Calculated properties

polar orthorhombic Hf0.5Zr0.5O2(001) thin film (space group Pca2_1) with molybdenum (001) top and bottom electrodes shorted together, 8 cation planes thick, ordered alloy, bcc Mo strained to fit the film, abrupt single-domain model, polarization counted from cubic fluorite; RPBE on r2SCAN+rVV10 geometries (remark: not checked against measurements; the electrode is strained by up to 5.6%); out-of-plane electric field E_film (negative if opposed to the polarization P): 2.3 MV/cm
monoclinic HfO2 (space group P21/c), Ca on Hf's site next to S on O's site, charge -1, spin 1/2, on the O site with 3 Hf at a mean 2.08 Å, about C1 symmetry, nucleus: Hf with 7 O at 2.05 to 2.25 Å and 1 S at 2.75 Å, 2.75 Å from the atom with the most spin; r2SCAN on HSE06 geometries (remark: this charge is never the stable one); Voronoi spin population of the atom: -0.006 electrons
pristine TiN(100), N atom (in C6H18N3Sn; bonded to 2 C and Sn, and to Ti of the surface; one of 3 alike) of the adsorbed product of the step Sn(NMe2)4 → Sn(NMe2)3* + NMe2*, coverage 0.86 per nm²; r2SCAN ΔSCF on r2SCAN+rVV10 geometries (remark: its lab check passed, but had no case like this; the product may have lower forms); N 1s initial-state shift vs. the substrate line: 0.78 eV
HN(CH3)2 adsorbate on D0₂₃-type ZrAl3(110), Al termination; optB88-vdW//rev-vdW-DF2 (remark: the same calculation in rev-vdW-DF2 missed its lab check); adsorption energy E_ads (negative = bound): -1.27 eV; formation energy referenced to gas-phase CH4, NH3 and H2: 0.61 eV
oxidative addition of HI to Ir(C2H4)(acac) in the gas phase, giving IrH(C2H4)(acac)I, acac: acetylacetonate; PBE0-D3(BJ)//ωB97X-D3(BJ) (remark: the same calculation in ωB97M-V missed its lab check on transition metals' reaction enthalpies); 298 K reaction enthalpy: -231.5 kJ mol⁻¹
reaction Co(EtCp)2* → Co(cyclo[C(CHCH3)CHCHCHCH])(EtCp)* + H* on Si-terminated CoSi2(111) precovered with 4.7 I per nm², 1.49 nm² cell; harmonic transition-state theory on RPBE//rev-vdW-DF2 (remark: includes a transfer of charge that depends on the cell, and is probably overstated; may be too fast, as any rise to the separated fragments isn't counted); log10 of the rate constant of the forward reaction in s⁻¹ at 200 °C: -0.6; log10 of the rate constant of the forward reaction in s⁻¹ at 300 °C: 1.8; log10 of the rate constant of the forward reaction in s⁻¹ at 400 °C: 3.5
monoclinic As2Se3 (space group P21/c), Pb on As's site, on the 4e site with 3 Se neighbours at a mean 2.43 Å; HSE06 (remark: spin-orbit coupling matters here, and is left out; not checked against measurements); transition level ε(-1/+1) measured from the VBM: 0.55 eV; transition level ε(-1/+1) measured down from the CBM: 1.48 eV
Ir(100) with adsorbed CCOH; rev-vdW-DF2 (remark: this method missed its lab check); formation energy referenced to gas-phase CH4, H2O and H2: 2.16 eV
HfZrO4 (space group Pc), S on O's site, on the O site with 2 Hf + 2 Zr neighbours at a mean 2.19 Å, net spin 0 μB at charge +6 and 1 μB at charge +5; HISS (remark: it has rearranged away from the named sites; one charge is never the lowest (negative U); an unsure charge correction; a lower structure may be missing); mass-weighted displacement ΔQ between charge states +6 and +5: 4.06 amu^½ Å; maximum atomic displacement between charge states +6 and +5: 0.43 Å
beta-Si3N4 (space group P63/m), B on Si's site next to C on Si's site, net spin 1 μB at charge -2 and 0 μB at charge -3; DD-r2SCAN (remark: the pair isn't bound at some charges; such values missed their lab check); vertical photoionisation energy for electron release from charge state -3: 4.36 eV; vertical photoluminescence energy for hole capture at charge -3: 2.59 eV
amorphous In-Ga-Zn oxide (In:Ga:Zn = 1:3:2), O atom (of a hydroxyl; neighbours Ga at 1.95 Å (which has 4 O), Zn at 2.00 Å (5 O), Zn at 2.22 Å (4 O); H at 1.003 Å; 1.0 Å from the defect) at interstitial H (charge +1; as a hydroxyl; nearest metals Ga at 2.3 Å, Zn at 2.4 Å, Zn at 2.5 Å, Zn at 2.7 Å and Ga at 2.9 Å), 1 eV broadening, energy scale calibrated to ZnO's measured peak; LAK with a full core hole on r2SCAN geometries (remark: such values missed their lab check; a learned potential made the glass; includes a lasting rearrangement of the glass); oxygen K-edge XAS onset (0.25 Mb cross-section threshold): 534.05 eV; O K-edge absorption centroid position in the 528–548 eV window: 539.83 eV; X-ray absorption peak energy Ep (O K edge, 1st of 3 peaks): 536.1 eV; absorption peak position E_peak at the O K edge (peak 2 of 3): 539.8 eV; hν at O K-edge XAS peak 3 of 3: 546.5 eV
SiH3(NMe2) adsorbed on bare diamond(100), with symmetric dimers (2×1), coverage 0.99 per nm², intact; ωB97M-V//r2SCAN+rVV10 (remark: the same calculation in r2SCAN+rVV10 missed its lab check; at best metastable, as a reacted form is lower in r2SCAN+rVV10); adsorption energy (negative if bound): -0.57 eV
Be segregant at the Σ3 (111)[1-10] STGB in bcc Mo, one solute atom per 0.69 nm²; r2SCAN (remark: this method missed its lab check); ΔE_seg for the most stable segregation site, bulk Mo substitutional reference (negative = attractive): -1.39 eV
gaseous Sb(NHMe)3, name: tris(methylamido)antimony; binary-encounter-Bethe (BEB) theory on G0W0 levels//ωB97X-D3(BJ) (remark: not checked against measurements); peak position of the electron-impact ionization cross section: 70 eV
H-terminated Si0.5Ge0.5(100)-(2×1) with one H per dimer atom, etch step F2(g) → F (on a further Ge and a further Si) + F (on the site's own Si), with the surface's Ge-Si parted (the first reaction of F2 near the Si-Ge dimer bond of (*GeH)(*Si)2SiH), at a site with one Si that starts bonded to H at 1.49, Si at 2.35, Si at 2.36 and Ge at 2.46 Å, 1.22 nm² cell; HSE06-D3(BJ)//r2SCAN+rVV10 (remark: its k-points omit Γ, so the gap may be too wide; one random arrangement of the alloy); calculated band gap of the thin slab before the reaction step, including surface states: 2.07 eV; vacuum-referenced highest occupied eigenvalue of the slab prior to the step: -5.26 eV; LUMO level of the slab before the etch step (E_vac = 0): -3.19 eV; calculated E_gap (thin slab, incl. surface states, products adsorbed): 1.52 eV
ZrO2/SiO2/Si(001), O atom (bonded to 1 H at 0.99 Å and 2 Si at 1.79 to 1.80 Å; bonded to the added H; at the Si/SiO2 interface at the channel's upper face) at interstitial H (charge +1; 1.0 Å into the amorphous SiO2 from the Si/SiO2 interface at the channel's upper face) in a stack; HSE06 (remark: one small model of the interface); q_IAO(O) in the ground state: -0.73 e
pre-reaction complex of the gas-phase silylation ScBr3 + Si2Cl6 → Sc(SiCl3)Br2 + SiBrCl3, singlet; ωB97M-V//ωB97X-D3(BJ) (remark: not checked against measurements); H(298 K) − ΣH(free reactants, 298 K): -57.8 kJ mol⁻¹
amorphous oxide of Ga and Zn in the atomic ratio 1:2, Zn atom (bonded to 3 O; to 4 O without the defect; 2.66 Å from the defect) at an O vacancy holding one H (charge +1; as H on metal; the missing O was bonded to 4 Zn; nearest metals Zn at 1.7 Å, Zn at 2.0 Å, Zn at 2.2 Å, Zn at 2.7 Å and Zn at 3.2 Å); LAK on r2SCAN geometries (remark: such values missed their lab check; a learned potential made the glass); ⁶⁷Zn quadrupole coupling constant (C_Q): 42.1 MHz
4H-SiC (space group P63mc), Mg on Si's site next to Ti on Si's site, in its lowest form at each charge; DD-r2SCAN (remark: not checked against measurements); relaxation volume for q = -2, EF at the VBM: 13.4 Å^3; V_rel (q = -2, EF = CBM): 12.4 Å^3; linear strain dependence of the formation energy under in-plane biaxial tension on (001), defect charge -2, Fermi level pinned at the valence band edge: -310 meV/%; rate of change of the formation energy with uniaxial-stress tensile strain along [100], q = -2, Fermi energy at the valence band edge, lowest value over orientations: -141 meV/%; max. dE_f/dε over orientations (uniaxial stress ∥ [100], tensile ε > 0, q = -2, EF = E_VBM): -92 meV/%
amorphous phase of In-Ga-Zn-O with 2:3:1 cation stoichiometry, O atom (bonded to 1 In and 2 Ga at 1.84 to 2.20 Å), defect-free, quenched sample 7; LAK on r2SCAN geometries (remark: such values missed their lab check; a learned potential made the glass); ¹⁷O quadrupole coupling C_Q (eQV_zz/h): 4.28 MHz
bare (101) surface of anatase TiO2, N atom (bonded to N and C) of intact adsorbed benzotriazole, coverage 0.86 per nm²; PBEsol ΔSCF on r2SCAN+rVV10 geometries (remark: its lab check passed, but had no case like this); N 1s BE (vs. E_vac of the adsorbate-free surface, one-point calibration to experiment): 405.00 eV
rutile GeO2 (space group P42/mnm), Si on Ge's site next to a vacancy of Ge, charge -2, spin 1, about C1 symmetry, nucleus: O with 1 Si at 1.80 Å and 2 Ge at 1.90 to 1.96 Å, 6.33 Å from the atom with the most spin; HSE06; ¹⁷O principal hyperfine coupling constant (smallest in magnitude): -3.70 MHz; ¹⁷O A-tensor eigenvalue of intermediate magnitude: -3.95 MHz; largest-magnitude principal value of the ¹⁷O hyperfine tensor: -33.8 MHz; core correction A1c to the ¹⁷O Fermi-contact hyperfine coupling: 8.26 MHz
TiAl (space group P4/mmm, No. 123), L10 structure, in shear on (111) along [1-10], other stresses relaxed; RPBE (remark: not checked against measurements); critical engineering shear strain at the stress peak: 21 %
amorphous Al2O3 with 7.2 OH per nm², Ru atom (in a molecule with no bond to the surface; bonded to 7 C) of intact adsorbed tricarbonyl(2,3-dimethylbutadiene)ruthenium, coverage 0.90 per nm²; r2SCAN+rVV10 (remark: one small patch, and a learned potential made the glass; the surface is metastable, as it has a lower form); d_min(Ru–C): 1.90 Å; Ru-C bond length (max): 2.24 Å; height above the topmost non-hydrogen atom of the adsorbate-free surface: 1.7 Å